Calculated properties

Li2CuBi (Cmcm) | GGA-PBEsol | formation energy: -0.3 eV/atom
Sr$_2$Au$_2$MgO$_2$Se$_2$ (I4/mmm) | GGA-PBEsol | Hill shear modulus: 35.58 GPa | aggregate Young's modulus Y (VRH): 93.08 GPa | C$_{11}$: 143.0 GPa | C$_{12}$: 79.23 GPa | C$_{13}$: 53.26 GPa | C$_{33}$: 96.10 GPa